Calculated properties

optB86b-vdW on r2SCAN geometries run on ScAl (Pm-3m), dissolved Ta, rich limits set by the pure elements or spontaneous vacancies, ignoring other compounds (remark: the same calculation in r2SCAN missed its lab check) finished: activation energy for Sc-vacancy-mediated diffusion at equilibrium under Sc-rich conditions, referenced to the most stable site = 4.49 eV, activation energy for Sc-vacancy-mediated diffusion at equilibrium under Al-rich conditions, referenced to the most stable site = 1.79 eV